Q: What does RPBE give for an ordinary bond between two As atoms in the near-interface region of Al2O3 on (001)-oriented, As-terminated GaAs (1.0 Å into the GaAs from interface 1, the upper As-terminated (001) face of GaAs against Al2O3, total charge 0, reaction: among the atoms of As-As + HF, a step that breaks As-H and forms As-H) (remark: one path at one site in one model; a more direct path may be much lower; not checked against measurements)?
A: The energy barrier from the initial state to the transition state is 1.45 eV and the reverse barrier is 0.95 eV.

Task: estimate the RPBE result for a near-interface Ga dangling bond backed by three N, HfO2 on GaN(0001) (0.7 Å into the GaN from interface 1, the Ga face, (0001), of GaN against HfO2, total charge 0, reaction: Ga-H + H′2 → Ga-H′ + HH′) (remark: one path at one site in one model; not checked against measurements).
Answer: energy barrier from the initial state to the transition state 1.49 eV, reverse barrier 1.49 eV and ΔE = E_final − E_initial 0.00 eV

Q: What does RPBE give for a Si dangling bond (backed by three N) near the interface of Si3N4 on the polar faces of Al0.25Ga0.75N (1.0 Å into the amorphous Si3N4 from interface 2, the N face, (000-1), of Al0.25Ga0.75N against Si3N4, total charge 0, reaction: Si-H + H′2 → Si-H′ + HH′) (remark: one path at one site in one model; not checked against measurements)?
A: The energy barrier from the initial state to the transition state is 1.62 eV, the reverse barrier is 2.33 eV and the ΔE = E_final − E_initial is -0.71 eV.

Task: estimate the HISS result for an O vacancy near the interface of SiO2 on the polar faces of 4H-SiC (model 4) (5.1 Å into the amorphous SiO2 from interface 1, the Si face, (0001), of 4H-SiC against SiO2, total charge 0, reaction: Si-Si + a free H atom → Si• + H-Si, or a bridge of H) (remark: one path at one site in one model; not checked against measurements).
Answer: energy barrier from the initial state to the transition state 0.06 eV, reverse barrier 2.53 eV and ΔE = E_final − E_initial -2.47 eV

Task: estimate the HISS result for AsGaIn≡As• near Al2O3 on As-terminated In0.5Ga0.5As(001) (1.3 Å into the In0.5Ga0.5As from interface 1, the upper As-terminated (001) face of In0.5Ga0.5As against Al2O3, total charge 0, reaction: among the atoms of As-H + HCl, a step that breaks As-H and As-H and forms H-H) (remark: one path at one site in one model; a more direct path may be much lower; a lower spin state wasn't relaxed; not checked against measurements).
Answer: energy barrier from the initial state to the transition state 2.03 eV and reverse barrier 0.97 eV

Task: estimate the HISS result for a Si dangling bond (backed by three Si, a centre of the Pb family) near the interface of SiO2 on Si0.75Ge0.25(110) coherently strained to Si (0.7 Å into the Si0.75Ge0.25 from interface 2, total charge 0, reaction: Si• + HF → Si-F + H) (remark: one path at one site in one model; the released atom ends up bonded, not free; not checked against measurements).
Answer: energy barrier from the initial state to the transition state 1.16 eV, reverse barrier 1.28 eV and ΔE = E_final − E_initial -0.12 eV

Task: estimate the DFT (r2SCAN) result for an N dangling bond (backed by three Ga) near the interface of SiO2 on the polar faces of Al0.25Ga0.75N (1.0 Å into the Al0.25Ga0.75N from interface 2, the N face, (000-1), of Al0.25Ga0.75N against SiO2, total charge 0, reaction: N-H + H′2 → N-H′ + HH′) (remark: one path at one site in one model; not checked against measurements).
Answer: energy barrier from the initial state to the transition state 3.41 eV, reverse barrier 3.41 eV and ΔE = E_final − E_initial 0.00 eV

Task: estimate the DFT (r2SCAN) result for a near-interface Si dangling bond backed by three Si, HfO2 on Si(001) (0.6 Å into the Si from interface 1, the upper (001) face of Si against HfO2, total charge 0, reaction: Si-H + HF → Si-F + H2) (remark: one path at one site in one model; not checked against measurements).
Answer: energy barrier from the initial state to the transition state 1.22 eV, reverse barrier 1.64 eV and ΔE = E_final − E_initial -0.42 eV

Q: What does hybrid DFT (HSE06) give for a Si dangling bond backed by two Si and one Ge near the interface of the HfO2/SiO2 stack on Si0.75Ge0.25(001) strained to Si (0.4 Å into the Si0.75Ge0.25 from interface 1, the upper (001) face of Si0.75Ge0.25 against SiO2, total charge -1, reaction: Si-H + H in a bond of the channel → bare Si + H2) (remark: one path at one site in one model; the bonds that change differ from those named; this method missed its lab check)?
A: The energy barrier from the initial state to the transition state is 1.08 eV, the reverse barrier is 1.33 eV and the ΔE = E_final − E_initial is -0.24 eV.

Task: estimate the RPBE result for an O3≡Si• dangling bond near the SiO2/Si0.5Ge0.5(001) interface, with the Si0.5Ge0.5 pseudomorphically strained to Si (3.6 Å into the amorphous SiO2 from interface 2, total charge 0, reaction: Si-Cl + H2O → Si-OH + HCl) (remark: one path at one site in one model; the reactants have a lower arrangement; not checked against measurements).
Answer: energy barrier from the initial state to the transition state 0.99 eV and ΔE = E_final − E_initial -0.26 eV

Task: estimate the LC-ωPBE result for an In dangling bond (back-bonded to two As and one O) near the Al2O3/In-terminated InAs(001) interface (0.7 Å into the InAs from interface 2, the lower cation-terminated (001) face of InAs against Al2O3, total charge 0, reaction: among the atoms of In• + HF, a step that breaks In-As and F-H and forms In-O, In-H and Al-F) (remark: one path at one site in one model; a more direct path may be much lower; not checked against measurements).
Answer: energy barrier from the initial state to the transition state 0.19 eV

Q: What does r2SCAN+rVV10 give for an O vacancy adjacent to the Ge(001)/GeO2 interface in model 2 (1.5 Å into the Ge from interface 1, total charge 0, reaction: Ge-Ge + H2 → Ge-H + H-Ge) (remark: one path at one site in one model; not checked against measurements)?
A: The energy barrier from the initial state to the transition state is 2.46 eV.

Task: estimate the hybrid DFT (HSE06) result for O-vacancy defect near the interface of an amorphous Hf0.5Zr0.5O2 film on amorphous SiO2 (1.9 Å into the amorphous Hf0.5Zr0.5O2 from interface 1, total charge +1, reaction: H in the O vacancy → the vacancy + H on a nearby anion) (remark: one path at one site in one model; not checked against measurements).
Answer: energy barrier from the initial state to the transition state 2.82 eV

Task: estimate the HISS result for a normal Si-O bond in the near-interface region of SiO2 on GaN(1-100) (1.3 Å into the amorphous SiO2 from interface 1, total charge 0, reaction: Si-O + H2O → Si-OH + H-O) (remark: one path at one site in one model; the bonds that change differ from those named; may include a change elsewhere in the stack; not checked against measurements).
Answer: energy barrier from the initial state to the transition state 2.26 eV, reverse barrier 2.87 eV and ΔE = E_final − E_initial -0.60 eV

Q: What does RPBE give for V_O near the Si4O5N2/Si(001) interface (1.3 Å into the Si from interface 2, total charge 0, reaction: Si-Si + H2 → Si-H + H-Si) (remark: one path at one site in one model; not checked against measurements)?
A: The energy barrier from the initial state to the transition state is 0.98 eV, the reverse barrier is 1.28 eV and the ΔE = E_final − E_initial is -0.30 eV.

Task: estimate the hybrid DFT (HSE06) result for O-vacancy defect near the interface of an amorphous La2O3 film on amorphous HfO2 (1.3 Å into the amorphous HfO2 from interface 1, total charge +1, reaction: H in the O vacancy → the vacancy + H on a nearby anion) (remark: one path at one site in one model; not checked against measurements).
Answer: energy barrier from the initial state to the transition state 2.53 eV

Q: What does DFT (r2SCAN) give for an ordinary Hf–O bond near the interface between the HfO2 film and the In-terminated InP(001) surface (3.0 Å into the amorphous HfO2 from interface 1, the upper cation-terminated (001) face of InP against HfO2, total charge 0, reaction: Hf-O + H2 → Hf-H + H-O) (remark: one path at one site in one model; the bonds that change differ from those named; not checked against measurements)?
A: The energy barrier from the initial state to the transition state is 0.51 eV, the reverse barrier is 0.43 eV and the ΔE = E_final − E_initial is 0.07 eV.

Task: estimate the hybrid DFT (HSE06) result for a near-interfacial V_O center in the SiO2 (amorphous)/β-Ga2O3(-201) stack (1.7 Å into the β-Ga2O3 from interface 1, total charge +1, reaction: H in the O vacancy → the vacancy + H on a nearby anion) (remark: one path at one site in one model; an end point may not be fully relaxed; not checked against measurements).
Answer: energy barrier from the initial state to the transition state 1.54 eV, reverse barrier 1.64 eV and ΔE = E_final − E_initial -0.10 eV

Task: estimate the r2SCAN+rVV10 result for a Si dangling bond (backed by two Si and one O) near the interface of SiO2 on Si(001) (model 3) (0.7 Å into the Si from interface 2, total charge 0, reaction: Si-H + HF → Si-F + H2) (remark: one path at one site in one model; an end point may not be fully relaxed; not checked against measurements).
Answer: energy barrier from the initial state to the transition state 1.22 eV

Task: estimate the r2SCAN+rVV10 result for a Ge dangling bond with two Ge and one Si back-bond near the SiO2/Si0.25Ge0.75(001) interface, the Si0.25Ge0.75 relaxed (0.5 Å into the Si0.25Ge0.75 from interface 2, total charge 0, reaction: Ge-H + HF → Ge-F + H2) (remark: one path at one site in one model; not checked against measurements).
Answer: energy barrier from the initial state to the transition state 1.58 eV

Task: estimate the r2SCAN+rVV10 result for a Si dangling bond (backed by two Si and one O) near the interface of HfSiO4 on Si(001) (0.6 Å into the Si from interface 2, the lower (001) face of Si against HfSiO4, total charge 0, reaction: Si-H + HF → Si-F + H2) (remark: one path at one site in one model; an end point may not be fully relaxed; more than one step, with one saddle converged; HSE06 and r2SCAN have different tops; not checked against measurements).
Answer: energy barrier from the initial state to the transition state 1.41 eV and reverse barrier 2.19 eV

Task: estimate the HSE06+D3(BJ) result for an O dangling bond backed by one Si near the amorphous SiO2/monolayer MoS2 interface (2.4 Å into the amorphous SiO2 from interface 2, total charge 0, reaction: O-H → bare O + H on a nearby anion) (remark: one path at one site in one model; an end point may not be fully relaxed; not checked against measurements).
Answer: energy barrier from the initial state to the transition state 2.45 eV, reverse barrier 0.21 eV and ΔE = E_final − E_initial 2.24 eV

Q: What does HISS give for V_O near the Al2O3/Si(001) interface (0.5 Å into the amorphous Al2O3 from interface 2, the lower (001) face of Si against Al2O3, total charge +1, reaction: H in the O vacancy → the vacancy + H on a nearby anion) (remark: one path at one site in one model; not checked against measurements)?
A: The energy barrier from the initial state to the transition state is 1.71 eV.

Q: What does HISS give for an interface-adjacent O vacancy for o-Hf0.5Zr0.5O2(100) on a-Al2O3 (0.8 Å into the orthorhombic Hf0.5Zr0.5O2 from interface 1, total charge +1, reaction: H in the O vacancy → the vacancy + H on a nearby anion) (remark: one path at one site in one model; a higher saddle may be missing; not checked against measurements)?
A: The energy barrier from the initial state to the transition state is 3.91 eV.

Task: estimate the RPBE result for a regular Si-N bond near the interface of Si3N4 on Si(001) (1.8 Å into the amorphous Si3N4 from interface 1, total charge 0, reaction: among the atoms of Si-N + H2O, a step that breaks Si-N and O-H and forms Si-O and N-H) (remark: one path at one site in one model; a more direct path may be much lower; not checked against measurements).
Answer: energy barrier from the initial state to the transition state 1.14 eV and reverse barrier 1.26 eV

Q: What does RPBE give for a regular Al-O bond near the interface of amorphous Al2O3 on monolayer MoS2 (2.1 Å into the amorphous Al2O3 from interface 1, total charge 0, reaction: among the atoms of Al-O + HF, a step that breaks Al-O, Al-O, Al-O and O-H and forms Al-O, Al-O and O-H) (remark: one path at one site in one model; a more direct path may be much lower; may include a change elsewhere in the stack; not checked against measurements)?
A: The energy barrier from the initial state to the transition state is 0.44 eV and the reverse barrier is 0.75 eV.

Q: What does HISS give for a three-Ga-backed N dangling-bond trap near the Al2SiO5-on-GaN(0001) interface (1.1 Å into the GaN from interface 2, the N face, (000-1), of GaN against Al2SiO5, total charge 0, reaction: N-H + H′2 → N-H′ + HH′) (remark: one path at one site in one model; not checked against measurements)?
A: The energy barrier from the initial state to the transition state is 1.66 eV, the reverse barrier is 1.66 eV and the ΔE = E_final − E_initial is 0.00 eV.